Calculated properties

HSE06 on r2SCAN geometries gives a Zn atom (bonded to 3 O; 3.27 Å from the defect) at an O vacancy (charge 0; the missing O was bonded to 1 Ga and 3 Zn; nearest metals Zn at 1.7 Å, Ga at 1.8 Å, Zn at 2.2 Å, Zn at 3.3 Å and Zn at 3.5 Å) in a-InGaZnO4 (low density, 5.53 g/cc) (remark: such values missed their lab check; a learned potential made the glass) a zinc-67 quadrupolar coupling C_Q of 50.4 MHz.